Calculations on a BN monolayer on a polar single-layer CuInP2Se6 substrate (√7×√7 on 1×1 cells, rotated by 19°, the polar layer strained to fit, as the polar layer's dipole switches from away from BN to toward it) with rev-vdW-DF2 (remark: not checked against measurements; sensitive to the choice of valence shells) yield a change in energy of -0.89 meV/Å².

With r²SCAN+rVV10, we obtain for a van der Waals heterostructure of monolayer SnSe2 on polar monolayer In2Te3 (α-In2Se3 structure) (2×2 on √3×√3 cells, rotated by 30°, the polar layer strained to fit, as the polar layer's dipole switches from away from SnSe2 to toward it) (remark: not checked against measurements; rough, as the gap is nearly or fully closed) a change in energy of 0.33 meV/Å², a change in the electrostatic potential step (vacuum above minus below) of 1.639 V, a change in the valence band offset (SnSe2's edge minus the polar layer's) of -0.665 eV and a change in the mean electrostatic potential at SnSe2's atoms relative to the polar layer's of 0.680 V.